Computed values

HSE predicts that a neutral Sn monovacancy (site 3 of 3) in monoclinic Sn3Ge13 (Cm) (tin-rich, 48 atoms/cell) (remark: doubtful: it includes the strain energy of another functional's geometry) has a formation energy E_f of 1.81 eV. BEEF-vdW gives a (11-20) film of FrLuSe2 (roughly 8 angstroms thick, using the ordered phase's crystallographic axes) a calculated min. direct gap of 1.862 eV. DFT-LDA predicts that the (001) facet of cubic PdIn (P2_13) (slab thickness = 7.8 Å) (remark: doubtful) has a density of electronic states g(E) within roughly 0.2 eV on either side of the Fermi level of 0.305 states/eV per atom. HSE predicts that the (100) facet of orthorhombic CoPS (Pca2_1) (slab thickness = 10.7 Å) has a calculated bandgap of 1.01 eV. When bulk CoPS (pyrite-type derivative, tetragonal) is measured, the band gap is 0.4 eV (298 K). HSE predicts that the (010) surface of Sc6PAs5 (C2/m) (11.4 Å film) (remark: doubtful: it includes the strain energy of another functional's geometry) has an E_surf of 1.44 J/m^2. BEEF-vdW gives Mo-site W (3-fold site) in trigonal HfMoCN (P31m) (on 1 of 9 sublattice sites) a density of electronic states g(E) within roughly 0.4 eV on either side of the Fermi level of 0.426 states/eV per atom. r²SCAN gives the (001) facet of tetragonal La3Zn2 (I4/mmm) (slab thickness = 9.5 Å) an E_surf of 0.67 J/m^2. SCAN+rVV10 predicts that tetragonal HfZrAuAg (P4mm) (remark: doubtful: it includes the strain energy of another functional's geometry) has an E_f of -0.46 eV per atom. HSE gives the (0001) facet of hexagonal close-packed Ba (slab thickness = 10.7 Å) (remark: doubtful: it includes the strain energy of another functional's geometry) an E_surf of 0.31 J/m^2. HSE gives the (100) surface of Au4Cu (I4/m) (6.4 Å film) (remark: doubtful) a density of electronic states g(E) within roughly 0.2 eV on either side of the Fermi level of 0.262 states/eV per atom. DFT-LDA predicts that Al-site Sn in hexagonal HfCu2Al (P6_3/mmc) (on 1 of 8 sublattice sites) has a density of electronic states g(E) within roughly 0.4 eV on either side of the Fermi level of 0.356 states/eV per atom. HISS gives tetragonal In4AlPAs4 (I-4m2) a calculated min. direct gap of 1.311 eV. GGA-PBEsol gives Cu4MnTe4 (I-42m) a lowest zone-center optical phonon frequency (negative if imaginary) of 56.61 cm-1. GGA-PBEsol gives a (100) film of Sr2NiO3Cl (about 8 Å thick, with Co for the outermost Ni) a net spin moment of 0.37 Bohr magnetons per atom. r2SCAN-L predicts that tetragonal Cu2CrS4 (I-42m) has a hole eff. mass (directional harmonic avg.) of 0.787 m_e. r²SCAN predicts that the (110) surface of Ti2NbCN2 (I4mm) (4.3 Å film) has a mean nearest-neighbour (NN) spacing of 2.067 Å, a slab thickness between the outermost nuclei of 2.324 Å and a shortest interatomic contact of 1.990 Å. GGA-PBEsol gives a neutral P monovacancy (site 7 of 7) in monoclinic In3GaAl3P7 (Cm) (supercell size: 42 atoms, reference: pure elements) (remark: doubtful: it relaxed to a cell whose proportions differ from the given one's by over 8%) a formation energy E_f of 2.07 eV. DD-RSH-CAM gives α-Mg2C3 a calculated widest gap in the density of states around EF of 2.932 eV and a calculated HOMO-LUMO gap of 2.932 eV. GFN1-xTB (tight binding) gives B substituting for S (next to 1 Ca and 3 Mo) in CaMo6S8 (R-3) (1 in 16) a density of electronic states g(E) within roughly 0.4 eV on either side of the Fermi level of 0.667 states/eV per atom. r2SCAN+SOC predicts that BaZn2Sb2 (P-3m1) has an E_f of -0.63 eV per atom. MACE-MPA-0+D3(BJ) (machine-learned potential) gives the (111) facet of cubic Rb2ReCl6 (Fm-3m) (slab thickness = 5.7 Å) (remark: not the ground state) an E_surf of 0.18 J/m^2. GGA-PBEsol predicts that the (010) facet of monoclinic LaCoC (P2_1/c) (slab thickness = 12.5 Å) has a workfunction of 2.60 eV. r²SCAN predicts that ZrNi2Sb (P63/mmc) has a density of electronic states g(E) within roughly 0.4 eV on either side of the Fermi level of 0.600 states/eV per atom. DFT-LDA gives the (110) facet of orthorhombic HgGeSe (Pmn2_1) (slab thickness = 13.3 Å) (remark: doubtful: the gap is so narrow that the bands may be crossed or inverted) a calculated bandgap of 0.11 eV.